Relaxed structures from a DFT study of one N2 molecule in amorphous La2Si2O7

They can include metastable forms, forms that only their symmetry keeps from distorting, and reference structures, such as a clean host or a free molecule. Many lattices were held, and may come from another functional. Learned potentials proposed many of the starting structures, and made any amorphous part.

A cell of the film with one added N2 (20 La, 2 N, 70 O and 20 Si atoms), relaxed in r2SCAN+rVV10:
112
Lattice="11.8146 0.2902 0.0813 0.3112 12.132 0.1225 0.0809 0.1179 11.0929" pbc="T T T"
O 2.619 10.7 0.144
Si 0.621 2.58 0.199
O 6.616 8.269 0.459
O 3.964 8.419 0.54
La 8.556 6.943 0.555
O 10.953 11.377 0.619
Si 5.277 7.389 0.698
O 9.509 9.207 0.739
O 11.198 2.038 0.891
La 3.629 3.141 1.084
Si 3.66 9.944 1.124
O 7.948 11.974 1.312
Si 7.242 3.377 1.444
O 1.195 3.53 1.371
La 0.844 5.83 1.405
O 5.011 10.772 1.383
O 7.486 4.981 1.694
La 0.975 11.902 1.784
O 8.621 2.662 1.906
O 5.888 2.793 2.166
O 3.201 5.244 2.256
O 5.292 6.936 2.279
La 5.785 0.361 2.612
O 1.143 7.654 2.558
O 2.843 9.717 2.55
La 9.643 10.764 2.727
O 3.462 1.193 2.815
O 8.373 7.692 2.914
O 10.258 0.571 2.978
O 10.992 5.488 3.122
O 7.15 10.135 3.112
Si 4.23 6.061 3.177
La 10.635 2.704 3.343
Si 1.468 9.006 3.296
O 12.085 10.371 3.253
O 0.939 1.351 3.469
Si 7.599 8.795 3.846
Si 2.405 0.926 4.046
O 5.184 4.976 4.032
La 7.609 5.759 4.023
N 7.648 1.762 4.23
O 3.672 7.094 4.253
La 4.468 9.441 4.532
Si 10.933 5.83 4.717
O 6.485 8.008 4.686
O 2.704 11.532 4.713
O 1.953 8.879 4.838
N 8.058 2.569 4.876
O 8.835 9.363 4.872
O 5.592 11.605 4.873
O 10.687 7.448 5.06
O 9.571 5.035 5.202
O 2.653 1.905 5.363
O 0.517 5.182 5.398
O 5.035 2.817 5.631
Si 5.233 4.436 5.598
Si 9.704 8.42 5.9
O 6.748 4.767 6.056
O 10.729 2.713 6.225
O 7.187 0.529 6.348
La 2.454 6.872 6.269
Si 3.878 2.024 6.444
La 1.117 10.505 6.365
Si 6.099 11.922 6.364
O 4.136 5.13 6.532
O 11.008 12.155 6.569
O 8.676 7.448 6.737
O 4.225 8.971 6.834
O 10.448 9.386 6.933
O 4.53 0.596 6.972
La 0.934 3.527 7.093
O 6.404 10.481 7.147
Si 10.876 1.435 7.243
La 8.632 3.825 7.473
O 1.253 8.38 7.556
La 9.018 11.409 7.601
O 3.163 2.623 7.743
O 0.497 1.296 7.904
Si 5.435 9.326 7.86
O 1.427 5.533 8.143
O 6.408 8.009 8.066
O 9.568 1.462 8.238
O 10.639 5.09 8.236
Si 7.904 7.349 8.194
O 2.3 10.972 8.228
O 6.366 3.1 8.525
O 7.671 5.802 8.576
O 3.504 6.872 8.705
La 11.296 7.581 8.685
La 5.33 5.271 8.785
La 2.852 0.61 9.136
O 8.831 8.054 9.312
O 5.001 9.941 9.284
Si 2.386 5.894 9.419
La 2.523 9.062 9.444
O 7.007 0.686 9.596
Si 6.234 2.102 9.8
Si 10.621 4.64 9.811
O 9.351 10.996 9.857
O 0.251 3.552 9.971
O 9.392 3.645 9.964
O 11.646 9.478 10.023
O 3.097 4.665 10.176
O 1.456 6.883 10.327
O 4.73 1.869 10.389
O 10.642 5.973 10.769
Si 10.475 10.248 10.798
La 9.185 1.392 10.904
O 5.403 6.224 10.862
La 7.074 10.613 10.883
O 1.897 1.638 11.021
O 7.066 2.957 10.985

A cell of the film with one added N2 (20 La, 2 N, 70 O and 20 Si atoms), relaxed in r2SCAN+rVV10:
112
Lattice="11.8146 0.2902 0.0813 0.3112 12.132 0.1225 0.0809 0.1179 11.0929" pbc="T T T"
Si 0.563 2.497 0.059
O 7.133 2.527 0.201
O 4.048 8.606 0.25
O 6.682 8.319 0.377
La 8.581 6.877 0.53
Si 5.283 7.512 0.57
O 10.107 8.787 0.731
O 10.979 11.249 0.675
O 11.215 1.908 0.826
La 3.479 3.093 1.033
Si 3.625 10.039 1.001
O 1.111 3.571 1.131
O 4.975 10.868 1.261
La 0.693 5.838 1.433
O 7.95 11.728 1.413
O 7.439 4.896 1.592
Si 7.056 3.31 1.671
La 0.935 11.929 1.937
O 5.571 2.834 2.132
O 3.259 5.199 2.184
O 5.124 7.202 2.171
O 2.88 9.712 2.433
La 5.769 0.357 2.597
O 3.006 1.148 2.579
La 9.674 10.379 2.612
O 8.147 2.675 2.71
O 1.424 7.487 2.661
O 8.436 7.744 2.797
Si 4.271 6.089 3.044
O 12.07 10.126 3.084
O 10.812 5.813 3.188
Si 1.579 8.946 3.235
O 10.432 12.405 3.295
O 6.857 9.909 3.398
N 0.905 2.917 3.737
O 5.429 5.182 3.832
La 7.968 5.54 3.873
Si 7.629 8.606 3.918
Si 2.841 0.409 4.028
N 11.713 2.752 3.959
O 3.685 6.997 4.226
O 1.714 11.814 4.209
O 4.448 11.57 4.322
La 4.706 9.18 4.377
O 6.835 0.59 4.619
La 9.178 1.645 4.562
Si 11.006 5.861 4.794
O 6.726 7.601 4.758
O 2.102 8.988 4.783
O 8.911 9.273 4.821
O 4.624 3.145 5.177
O 2.77 1.403 5.34
O 10.867 7.46 5.3
Si 5.363 4.577 5.365
O 9.732 5.001 5.386
O 0.635 5.157 5.359
O 6.935 4.352 5.717
Si 9.792 8.477 5.94
Si 6.479 0.525 6.192
Si 3.902 2.156 6.214
La 2.442 6.82 6.167
La 1.006 10.508 6.247
O 4.529 5.421 6.447
O 10.899 12.297 6.556
O 5.045 1.095 6.731
O 4.709 9.238 6.707
O 7.826 1.202 6.804
O 10.43 2.695 6.842
O 8.793 7.566 6.831
O 10.506 9.54 6.901
O 6.751 11.078 6.873
La 0.768 3.557 7.182
O 1.293 8.374 7.418
O 3.168 2.755 7.511
Si 10.95 1.315 7.56
La 8.495 3.99 7.565
Si 5.75 9.967 7.67
O 0.705 1.236 7.769
La 9.129 11.31 7.907
O 2.387 10.984 7.976
O 1.376 5.567 8.12
Si 7.911 7.592 8.215
O 6.958 8.95 8.237
O 10.539 5.21 8.312
O 7.23 6.146 8.312
O 3.439 6.925 8.645
La 11.325 7.578 8.666
O 6.524 3.22 8.797
La 5.132 5.165 8.805
O 10.094 0.87 8.856
La 2.943 0.626 8.976
O 5.112 10.664 8.989
La 2.531 9.154 9.277
Si 2.32 5.978 9.401
O 8.989 7.811 9.398
O 7.166 0.699 9.617
O 11.75 9.685 9.732
Si 10.542 4.589 9.829
Si 6.367 2.082 9.941
O 9.285 3.61 9.922
O 11.938 3.682 9.875
O 3.026 4.72 10.103
O 9.247 10.668 10.101
O 1.387 6.959 10.306
O 4.817 1.852 10.364
O 1.901 1.653 10.819
O 5.382 6.315 10.79
Si 10.634 10.106 10.804
La 6.873 10.678 10.779
O 10.662 5.81 10.896
La 9.245 1.215 11.075
O 2.634 10.883 11.132

A cell of the film with one added N2 (20 La, 2 N, 70 O and 20 Si atoms), relaxed in r2SCAN+rVV10:
112
Lattice="11.8146 0.2902 0.0813 0.3112 12.132 0.1225 0.0809 0.1179 11.0929" pbc="T T T"
Si 0.567 2.498 0.053
O 7.146 2.516 0.218
O 4.039 8.601 0.245
O 6.671 8.306 0.354
La 8.576 6.876 0.526
Si 5.273 7.503 0.564
O 10.094 8.793 0.743
O 10.981 11.249 0.675
O 11.221 1.907 0.821
La 3.481 3.106 1.027
Si 3.623 10.03 1.005
O 1.111 3.576 1.122
O 4.977 10.851 1.27
La 0.681 5.838 1.442
O 7.948 11.734 1.412
O 7.422 4.911 1.572
Si 7.052 3.324 1.673
La 0.94 11.926 1.928
O 5.568 2.841 2.13
O 3.251 5.208 2.183
O 5.12 7.207 2.169
O 2.876 9.694 2.433
La 5.762 0.363 2.59
O 3.022 1.152 2.576
La 9.664 10.393 2.619
O 8.138 2.739 2.747
O 1.395 7.482 2.688
O 8.43 7.718 2.793
Si 4.267 6.095 3.042
O 12.067 10.135 3.088
O 10.111 0.292 3.162
O 10.802 5.792 3.199
Si 1.571 8.946 3.243
O 6.874 9.9 3.391
N 0.921 2.915 3.729
O 5.424 5.186 3.829
La 7.967 5.518 3.866
Si 7.634 8.589 3.913
Si 2.848 0.41 4.022
N 11.732 2.745 3.956
O 3.681 7.005 4.224
O 1.719 11.817 4.199
O 4.453 11.569 4.317
La 4.714 9.179 4.374
O 6.843 0.599 4.609
La 9.188 1.664 4.563
Si 11.001 5.842 4.805
O 6.724 7.596 4.759
O 2.1 8.995 4.789
O 8.924 9.251 4.809
O 4.616 3.153 5.175
O 2.775 1.399 5.338
O 10.875 7.439 5.321
Si 5.352 4.586 5.365
O 9.724 4.985 5.396
O 0.631 5.133 5.362
O 6.921 4.365 5.731
Si 9.798 8.467 5.94
Si 6.489 0.534 6.183
Si 3.905 2.156 6.211
La 2.426 6.821 6.16
La 1.015 10.518 6.25
O 4.509 5.427 6.442
O 10.899 12.299 6.546
O 5.055 1.102 6.724
O 4.719 9.251 6.705
O 7.833 1.213 6.798
O 10.435 2.697 6.848
O 8.792 7.566 6.833
O 10.508 9.539 6.895
O 6.761 11.088 6.865
La 0.776 3.55 7.19
O 1.29 8.379 7.42
O 3.173 2.748 7.512
Si 10.954 1.312 7.555
La 8.493 3.991 7.565
Si 5.759 9.981 7.666
O 0.711 1.224 7.759
La 9.13 11.309 7.903
O 2.394 10.981 7.985
O 1.369 5.57 8.118
Si 7.913 7.602 8.219
O 6.968 8.966 8.237
O 10.532 5.211 8.315
O 7.228 6.16 8.327
O 3.432 6.925 8.644
La 11.323 7.575 8.664
O 6.524 3.226 8.816
La 5.131 5.171 8.794
O 10.104 0.86 8.851
La 2.956 0.622 8.979
O 5.125 10.682 8.985
La 2.521 9.15 9.284
Si 2.317 5.973 9.399
O 8.996 7.824 9.398
O 7.175 0.702 9.617
O 11.748 9.674 9.744
Si 10.539 4.585 9.829
O 9.287 3.599 9.919
O 11.937 3.679 9.868
Si 6.374 2.081 9.954
O 3.024 4.707 10.086
O 9.249 10.672 10.101
O 1.385 6.948 10.312
O 4.827 1.84 10.382
O 1.906 1.655 10.814
O 5.353 6.299 10.795
Si 10.63 10.103 10.81
La 6.876 10.677 10.781
O 10.657 5.802 10.9
La 9.254 1.208 11.064
O 2.636 10.883 11.14

A cell of the film with one added N2 (20 La, 2 N, 70 O and 20 Si atoms), relaxed in r2SCAN+rVV10:
112
Lattice="11.5944 0.433 0.0442 0.4232 11.7853 0.2698 0.0379 0.2659 11.5464" pbc="T T T"
O 1.788 0.788 0.133
Si 10.637 8.486 0.325
O 5.303 1.539 0.39
O 9.441 9.657 0.468
La 7.819 1.931 0.588
O 5.043 6.22 0.7
Si 4.436 2.832 0.777
Si 0.221 3.902 0.859
O 10.328 4.94 1.032
Si 6.162 5.052 1.112
N 2.168 10.063 1.111
O 1.422 4.945 1.237
Si 9.848 11.132 1.224
Si 1.749 1.535 1.533
O 3.117 2.447 1.696
O 10.956 7.806 1.743
La 6.948 9.764 1.658
O 0.509 2.565 1.835
O 5.242 3.857 1.796
O 8.384 11.561 1.867
O 4.64 10.741 2.002
N 1.695 9.995 2.116
O 7.106 5.754 2.206
O 8.537 2.977 2.393
La 1.738 7.059 2.439
O 10.871 10.853 2.39
O 1.762 0.55 2.782
La 9.561 6.189 2.964
O 8.116 8.327 3.156
O 3.605 8.443 3.326
Si 4.339 9.891 3.333
O 3.333 5.741 3.714
La 2.499 3.726 3.822
La 5.419 6.67 3.835
O 5.804 9.478 3.893
Si 8.48 3.093 3.984
O 0.249 5.12 4.013
O 0.88 8.275 4.129
O 6.962 2.609 4.51
O 8.797 4.587 4.518
La 10.79 10.055 4.502
O 3.564 10.733 4.549
Si 2.309 11.814 4.569
O 9.415 1.997 4.762
Si 8.16 8.497 4.797
O 4.316 2.94 4.981
O 0.978 11.125 5.108
O 2.064 1.345 5.226
O 9.547 7.724 5.172
O 6.066 4.978 5.282
Si 5.8 3.4 5.399
O 8.164 10.038 5.357
O 6.948 7.655 5.51
Si 0.309 5.235 5.634
La 2.318 8.45 5.849
La 7.705 0.674 6.067
O 1.345 3.954 6.08
La 11.25 1.833 6.182
O 1.101 6.517 6.201
O 5.884 11.946 6.239
La 5.706 9.769 6.361
O 10.572 5.455 6.564
La 8.136 5.767 6.635
O 10.359 11.538 6.679
La 3.809 1.366 6.944
O 6.037 2.787 6.911
O 11.884 9.446 6.889
O 4.28 7.667 7.002
O 3.21 10.519 7.354
Si 1.636 3.777 7.746
Si 11.14 10.603 7.737
O 9.513 1.996 7.873
O 0.788 2.406 8.005
O 3.231 3.576 8.042
O 5.975 5.854 8.063
La 11.191 7.406 8.09
Si 5.267 7.29 8.236
O 6.28 8.576 8.332
O 0.728 11.141 8.388
O 7.658 11.35 8.413
O 8.015 4.196 8.542
O 8.894 7.001 8.519
O 1.08 5.025 8.585
Si 2.365 10.89 8.667
O 10.268 9.811 8.801
Si 8.705 2.804 8.977
La 5.552 3.792 9.035
O 2.434 0.484 9.05
O 5.077 0.982 9.057
O 1.455 7.545 9.354
O 7.415 1.874 9.543
La 8.213 9.165 9.577
Si 6.998 12.216 9.599
O 4.599 7.175 9.779
O 2.57 9.842 9.927
La 11.671 1.924 10.139
O 9.517 3.191 10.33
La 2.375 5.526 10.495
La 8.879 5.689 10.507
Si 1.735 8.569 10.553
O 10.107 7.716 10.775
O 0.614 3.664 10.904
O 6.967 11.289 10.928
O 4.038 3.897 10.982
O 7.105 7.471 10.95
Si 5.48 7.651 11.124
La 4.335 11.567 11.212
O 11.945 9.585 11.252
O 9.854 0.755 11.434
O 6.916 4.579 11.385
O 5.236 9.17 11.583
O 2.49 7.71 11.684

A cell of the film with one added N2 (20 La, 2 N, 70 O and 20 Si atoms), relaxed in r2SCAN+rVV10:
112
Lattice="11.5944 0.433 0.0442 0.4232 11.7853 0.2698 0.0379 0.2659 11.5464" pbc="T T T"
O 1.822 0.861 0.099
Si 10.666 8.503 0.339
O 5.347 1.561 0.408
O 9.489 9.688 0.498
La 7.857 1.946 0.59
O 5.063 6.239 0.71
Si 4.454 2.834 0.806
Si 0.261 3.907 0.896
O 10.373 4.957 1.074
Si 6.172 5.068 1.131
N 2.37 10.203 1.064
Si 9.91 11.166 1.243
O 1.482 4.927 1.28
Si 1.771 1.519 1.542
O 3.159 2.4 1.747
La 6.992 9.8 1.681
O 5.238 3.882 1.818
O 10.993 7.83 1.759
N 1.682 9.706 1.778
O 0.548 2.563 1.869
O 8.445 11.588 1.895
O 4.719 10.792 2.032
O 7.119 5.768 2.226
O 8.554 3.002 2.397
O 10.956 10.918 2.397
La 1.763 7.064 2.464
O 1.741 0.436 2.712
La 9.585 6.21 2.975
O 8.146 8.351 3.172
O 3.641 8.472 3.269
Si 4.376 9.914 3.336
La 2.544 3.759 3.816
O 3.371 5.783 3.757
La 5.451 6.71 3.853
O 5.825 9.481 3.926
Si 8.505 3.115 3.988
O 0.279 5.156 4.012
O 0.945 8.352 4.136
O 6.988 2.636 4.522
O 8.83 4.605 4.527
La 10.83 10.091 4.505
Si 2.328 11.822 4.535
O 3.581 10.739 4.552
O 9.438 2.012 4.76
Si 8.201 8.527 4.813
O 4.347 2.977 5.001
O 2.105 1.388 5.135
O 1.006 11.163 5.137
O 9.594 7.763 5.181
O 6.105 5.008 5.299
Si 5.832 3.432 5.416
O 8.197 10.071 5.36
O 6.996 7.682 5.534
Si 0.339 5.259 5.632
La 2.354 8.475 5.876
La 7.733 0.697 6.07
O 1.379 3.979 6.074
La 11.285 1.858 6.166
O 1.126 6.543 6.2
O 5.906 11.972 6.245
La 5.741 9.79 6.382
O 10.602 5.474 6.561
La 8.163 5.785 6.649
O 10.39 11.57 6.694
La 3.827 1.391 6.931
O 6.069 2.811 6.924
O 11.911 9.472 6.893
O 4.321 7.687 7.016
O 3.239 10.528 7.369
Si 1.672 3.796 7.739
Si 11.17 10.626 7.748
O 9.565 2.034 7.883
O 0.851 2.406 7.983
O 3.267 3.608 8.043
O 6.004 5.872 8.091
La 11.213 7.425 8.083
Si 5.301 7.311 8.257
O 6.317 8.596 8.351
O 0.761 11.153 8.408
O 7.691 11.366 8.413
O 8.923 7.015 8.536
O 8.043 4.22 8.555
O 1.094 5.025 8.587
Si 2.399 10.9 8.687
O 10.292 9.825 8.801
O 5.121 1.014 9.049
Si 8.743 2.832 8.983
O 2.481 0.493 9.058
La 5.578 3.803 9.052
O 1.499 7.549 9.319
O 7.458 1.894 9.543
La 8.245 9.185 9.597
Si 7.039 12.241 9.596
O 4.627 7.208 9.797
O 2.595 9.849 9.949
La 0.105 1.524 10.085
O 9.547 3.22 10.342
La 2.394 5.523 10.502
La 8.895 5.711 10.526
Si 1.756 8.558 10.535
O 10.109 7.731 10.806
O 0.632 3.691 10.93
O 7.009 11.325 10.934
O 4.04 3.884 11.008
O 7.132 7.486 10.965
Si 5.508 7.677 11.144
O 0.367 9.144 11.173
La 4.396 11.626 11.218
O 9.892 0.778 11.432
O 6.928 4.59 11.408
O 5.275 9.197 11.608
O 2.484 7.687 11.675

A cell of the film with one added N2 (20 La, 2 N, 70 O and 20 Si atoms), relaxed in r2SCAN+rVV10:
112
Lattice="11.5944 0.433 0.0442 0.4232 11.7853 0.2698 0.0379 0.2659 11.5464" pbc="T T T"
O 1.712 0.636 0.073
O 5.25 1.502 0.334
Si 10.612 8.444 0.314
O 9.427 9.62 0.431
La 7.82 1.866 0.535
Si 4.352 2.77 0.737
O 5.031 6.166 0.652
Si 0.187 3.824 0.836
O 10.289 4.856 1.014
Si 6.109 4.974 1.104
O 1.379 4.872 1.242
Si 9.916 11.085 1.173
Si 1.667 1.387 1.475
O 3.023 2.33 1.624
O 10.874 7.731 1.728
La 6.919 9.811 1.65
O 0.445 2.448 1.771
O 5.131 3.806 1.768
O 4.403 10.63 1.882
O 8.481 11.521 1.874
O 7.031 5.676 2.22
O 11.011 10.78 2.271
O 8.386 2.926 2.391
La 1.641 7.05 2.42
O 1.646 0.35 2.685
La 9.496 6.144 2.925
N 5.097 0.951 3.081
O 8.046 8.321 3.091
Si 4.197 9.824 3.249
O 3.481 8.383 3.294
N 6.055 0.504 3.432
La 2.467 3.695 3.746
O 3.28 5.709 3.66
La 5.349 6.651 3.792
O 5.689 9.451 3.783
Si 8.448 3.061 3.981
O 0.209 5.116 3.974
O 0.842 8.375 4.059
La 10.739 10.11 4.421
O 8.825 4.543 4.503
O 3.501 10.681 4.514
Si 2.25 11.772 4.509
O 6.967 2.652 4.633
O 9.389 1.923 4.691
Si 8.114 8.489 4.731
O 4.29 2.96 4.965
O 2.048 1.343 5.096
O 9.499 7.714 5.093
O 0.932 11.126 5.138
O 6.028 5.008 5.29
O 8.101 10.029 5.291
Si 5.751 3.438 5.441
O 6.898 7.656 5.447
Si 0.278 5.236 5.594
La 2.257 8.465 5.822
O 1.325 3.964 6.042
La 7.665 0.639 6.063
La 11.21 1.828 6.133
O 1.06 6.531 6.144
La 5.636 9.731 6.295
O 5.825 11.908 6.325
O 10.55 5.463 6.54
La 8.115 5.785 6.603
O 10.309 11.529 6.67
La 3.747 1.374 6.935
O 5.932 2.805 6.947
O 11.819 9.43 6.86
O 4.234 7.648 6.968
O 3.14 10.439 7.358
Si 1.601 3.783 7.711
Si 11.089 10.585 7.719
O 9.444 2.007 7.793
O 0.754 2.406 7.95
O 3.19 3.577 8.027
O 5.952 5.851 8.03
La 11.177 7.401 8.085
Si 5.231 7.28 8.197
O 6.242 8.572 8.281
O 0.679 11.111 8.388
O 7.661 11.337 8.424
O 7.988 4.21 8.514
O 8.878 7.003 8.483
O 1.052 5.031 8.559
Si 2.314 10.861 8.664
O 10.232 9.793 8.798
Si 8.664 2.804 8.925
O 2.399 0.477 8.985
O 5.043 0.945 9.032
La 5.513 3.807 9.037
O 1.432 7.567 9.386
O 7.371 1.886 9.499
La 8.175 9.14 9.561
Si 6.974 12.213 9.585
O 4.575 7.157 9.747
O 2.525 9.883 9.996
La 11.643 1.888 10.087
O 9.492 3.158 10.277
La 2.33 5.512 10.495
La 8.857 5.656 10.474
Si 1.727 8.57 10.602
O 10.126 7.679 10.736
O 0.595 3.628 10.87
O 7.107 7.35 10.867
O 6.972 11.332 10.945
O 3.961 3.856 10.954
Si 5.497 7.589 11.082
La 4.295 11.546 11.156
O 0.362 9.127 11.303
O 9.854 0.717 11.366
O 6.89 4.503 11.393
O 5.338 9.124 11.527
O 2.511 7.712 11.712

A cell of the film with one added N2 (20 La, 2 N, 70 O and 20 Si atoms), relaxed in r2SCAN+rVV10:
112
Lattice="11.7821 0.0593 0.1088 0.0528 11.2827 -0.2407 0.106 -0.2413 11.6377" pbc="T T T"
O 5.521 2.815 0.045
O 0.247 0.884 0.232
O 0.794 3.471 0.331
La 6.341 5.566 0.297
O 2.163 9.878 0.287
O 2.793 1.601 0.641
Si 9.529 4.887 0.742
O 2.24 6.191 0.747
Si 3.736 9.536 0.657
O 7.245 1.206 1.29
La 10.547 8.048 1.311
O 9.928 10.279 1.343
O 8.559 6.036 1.375
N 6.592 8.047 1.417
O 4.595 10.657 1.414
Si 6.242 2.477 1.474
O 3.635 8.306 1.728
O 4.671 5.94 1.91
N 6.935 9.008 1.854
O 10.106 4.004 1.99
Si 3.272 6.733 1.972
O 6.749 3.889 2.071
Si 3.306 1.914 2.172
O 0.484 8.942 2.308
La 0.418 -0.025 2.445
O 4.958 1.943 2.413
La 0.928 4.573 2.434
O 9.76 1.355 2.503
O 2.977 3.464 2.461
O 2.655 0.775 3.119
Si 10.293 2.746 3.082
O 11.1 6.413 3.13
La 8.457 10.913 3.098
O 0.089 2.511 3.184
O 2.439 6.387 3.297
La 4.899 4.356 3.665
O 9.352 8.561 3.687
La 4.42 10.502 3.803
La 9.001 5.746 3.866
O 6.688 6.322 4.248
O 9.498 3.361 4.333
La 0.679 7.956 4.305
O 6.44 0.41 4.367
O 6.058 8.957 4.575
O 0.097 10.845 4.572
O 6.634 3.069 4.812
O 3.006 8.904 4.844
O 2.423 3.413 5.181
Si 6.59 7.613 5.219
O 4.436 1.613 5.304
Si 6.081 1.66 5.323
Si 9.278 8.832 5.299
O 8.739 10.343 5.508
O 4.507 5.1 5.752
O 0.522 6.11 5.883
O 8.139 7.757 5.865
Si 0.889 11.132 5.898
O 2.234 0.706 5.999
Si 3.028 2.173 5.951
O 10.633 8.515 6.104
O 9.727 5.317 6.279
La 8.543 3.159 6.43
Si 2.896 8.893 6.452
O 1.392 9.693 6.599
O 5.826 7.189 6.664
O 6.693 1.457 6.813
La 2.426 5.055 6.938
Si 5.543 5.549 6.872
Si 11.202 5.482 6.949
O 6.995 4.891 6.981
O 2.742 7.478 7.206
O 4.009 9.74 7.264
O 9.536 1.342 7.382
O 0.15 4.073 7.39
O 0.223 0.556 7.486
O 3.28 2.6 7.511
La 7.851 11.02 7.585
O 4.687 5.446 8.235
O 10.898 6.35 8.338
La 8.446 6.146 8.355
La 11.334 8.738 8.404
Si 10.642 0.915 8.47
La 2.764 0.301 8.603
O 8.944 8.44 8.841
O 10.143 10.786 8.848
O 9.16 3.873 8.852
La 4.653 7.884 8.896
O 6.528 9.512 8.938
O 1.645 9.756 9.317
O 4.72 0.967 9.501
O 10.876 1.852 9.74
La 4.447 3.259 9.659
O 2.2 4.937 9.745
O 6.824 4.134 9.837
Si 7.694 8.757 9.847
O 7.92 1.568 9.893
Si 8.148 3.177 9.943
La 11.739 4.018 9.866
O 1.933 1.991 9.979
O 7.11 7.262 10.205
O 2.458 7.518 10.308
Si 1.552 8.88 10.655
O 4.419 5.839 10.786
Si 2.817 5.988 10.802
O 11.804 8.485 10.921
O 4.62 9.118 10.895
O 8.027 9.861 10.975
La 5.886 -0.012 11.159
O 8.832 3.555 11.44
Si 1.473 1.781 11.524
La 9.676 0.416 11.59
O 10.784 5.422 11.577

A cell of the film with one added N2 (20 La, 2 N, 70 O and 20 Si atoms), relaxed in r2SCAN+rVV10:
112
Lattice="11.7821 0.0593 0.1088 0.0528 11.2827 -0.2407 0.106 -0.2413 11.6377" pbc="T T T"
O 0.301 0.758 0.106
O 1.083 3.313 0.14
O 5.417 2.613 0.156
O 10.999 5.44 0.248
O 2.113 6.314 0.445
O 2.223 9.808 0.353
O 2.888 1.396 0.633
La 6.452 6.377 0.599
Si 9.679 4.698 0.814
La 10.49 7.988 0.833
O 7.838 8.454 0.757
Si 3.775 9.453 0.778
O 9.888 10.257 1.064
O 8.663 5.835 1.285
O 7.205 1.181 1.444
Si 6.2 2.463 1.608
O 4.359 5.62 1.556
O 4.519 10.626 1.567
O 3.684 8.14 1.742
Si 3.1 6.625 1.769
O 10.037 3.781 2.124
O 6.667 3.886 2.144
La 0.322 11.081 2.133
Si 3.263 1.8 2.203
O 2.923 3.401 2.155
O 0.222 8.807 2.153
La 0.728 4.476 2.35
O 9.798 1.111 2.596
O 4.888 1.937 2.553
La 8.115 10.715 2.908
O 2.268 6.224 3.071
O 2.549 0.756 3.175
Si 10.216 2.516 3.237
O 10.921 6.283 3.185
O 6.567 6.43 3.279
O 11.811 2.519 3.43
O 6.272 9.135 3.361
La 4.748 4.402 3.673
La 8.866 5.467 3.857
La 4.311 10.459 3.925
Si 6.667 7.799 4.13
La 0.485 7.866 4.209
O 6.345 0.44 4.365
O 9.27 3.038 4.415
O 0.173 10.553 4.449
O 8.299 7.88 4.575
O 2.856 8.661 4.656
O 6.341 3.114 4.944
O 2.591 3.478 4.891
O 4.296 1.43 5.427
Si 5.943 1.626 5.373
O 8.54 10.333 5.368
O 5.837 7.657 5.527
Si 2.849 2.176 5.773
O 4.599 5.349 5.825
Si 8.953 8.842 5.809
Si 0.83 10.95 5.829
O 2.006 0.742 5.893
O 10.521 8.496 5.942
O 0.618 6.232 6.039
O 9.886 5.173 6.08
O 7.311 5.511 6.172
Si 5.858 6.214 6.346
Si 2.89 8.802 6.266
La 8.343 3.229 6.53
O 1.411 9.565 6.572
O 4.052 9.865 6.666
O 6.554 1.395 6.853
Si 11.204 5.5 6.93
La 2.499 5.087 6.958
O 3.016 7.507 7.21
O 2.971 2.673 7.311
O 8.369 8.565 7.331
O 11.739 0.326 7.427
O 9.336 1.361 7.447
O 0.214 4.128 7.405
La 7.67 11.027 7.839
O 5.783 6.534 7.923
N 5.858 3.632 8.191
La 3.341 0.482 8.29
O 10.731 6.337 8.292
Si 10.536 0.844 8.377
La 11.043 8.686 8.38
La 8.166 6.331 8.536
O 8.974 3.979 8.824
La 4.745 8.377 8.845
N 5.024 3.402 8.889
O 5.448 10.847 8.89
O 9.98 10.784 8.881
O 2.333 10.181 9.361
O 11.01 1.795 9.573
O 2.019 5.15 9.576
La 11.636 4.005 9.79
O 2.35 1.805 9.966
O 7.762 1.795 9.994
O 2.513 7.775 10.037
Si 8.181 3.355 10.132
O 6.879 7.681 10.072
O 9.405 7.996 10.149
O 7.207 4.6 10.534
O 4.32 5.922 10.519
Si 2.747 6.258 10.498
O 0.208 8.825 10.499
Si 1.762 9.203 10.485
O 7.834 10.192 10.519
Si 8.022 8.597 10.813
O 4.765 9.017 11.098
La 5.758 -0.011 11.349
La 3.669 3.635 11.347
Si 1.594 1.526 11.379
O 9.352 3.314 11.356
La 9.662 0.494 11.515
